alpha-Al2O3 (space group R-3c), Ge replacing Al, charge -2, spin 1/2, about C3 symmetry, nucleus: Al with 6 O at 1.87 to 2.06 Å, 2.94 Å from the atom with the most spin by PBEsol on HSE06 geometries (remark: this charge is never the stable one; the isotropic part lacks core polarization) => isotropic hyperfine parameter a for ²⁷Al 67.2 MHz, axial part b of the aluminum-27 hyperfine interaction (A∥ = A_iso + 2b) 5.33 MHz
wurtzite AlN (space group P6_3mc), N vacancy neighboring C replacing N, charge +1, spin 1/2, about Cs symmetry, nucleus: Al with 4 N at 1.87 to 1.91 Å, 2.98 Å from the atom with the most spin, mean of 2 alike by PBEsol on HSE06 geometries (remark: rough, as it's sensitive to the k-mesh; the isotropic part lacks core polarization) => isotropic hyperfine parameter a for ²⁷Al 9.88 MHz, axial part b of the aluminum-27 hyperfine interaction (A∥ = A_iso + 2b) 0.55 MHz